Al$_2$Cu (I4/mcm), randomly placed Nb atoms on Al sites, concentration 9% on the aluminum sublattice, 6.2 per 100 sites overall | r2SCAN on PBEsol geometries | estimated relative weight of Cu states in the Fermi-level PDOS 39 % | estimated relative weight of Al states in the Fermi-level PDOS 26 % | estimated relative weight of Nb states in the Fermi-level PDOS 35 %
NiAl (Pm-3m), randomly placed B atoms on Al sites, 11.8 per 100 lattice sites, or 24% of the Al sites | r2SCAN on PBEsol geometries (remark: the lattice partly rebuilt itself on relaxing; not fully relaxed) | estimated relative weight of Ni states in the Fermi-level PDOS 89 % | estimated relative weight of Al states in the Fermi-level PDOS 7 % | estimated relative weight of B states in the Fermi-level PDOS 4 %
Cu (Fm-3m), randomly placed Nb atoms on Cu sites, 5.8 defects per 100 lattice sites | r2SCAN on PBEsol geometries | estimated relative weight of Cu states in the Fermi-level PDOS 75 % | estimated relative weight of Nb states in the Fermi-level PDOS 25 %
Mo (Im-3m), randomly placed Sn atoms on Mo sites, 6.0 per 100 lattice sites | r2SCAN on PBEsol geometries | estimated relative weight of Mo states in the Fermi-level PDOS 98 % | estimated relative weight of Sn states in the Fermi-level PDOS 2 %
Ru (P6$_3$/mmc), randomly placed V atoms on Ru sites, 3.1 defects per 100 lattice sites | r2SCAN on PBEsol geometries | estimated relative weight of Ru states in the Fermi-level PDOS 97 % | estimated relative weight of V states in the Fermi-level PDOS 3 %
TiN (Fm-3m), randomly placed F atoms on N sites, 12.0 per 100 lattice sites, or 24% of the N sites | r2SCAN on PBEsol geometries | estimated relative weight of Ti states in the Fermi-level PDOS 93 % | estimated relative weight of N states in the Fermi-level PDOS 5 % | estimated relative weight of F states in the Fermi-level PDOS 2 %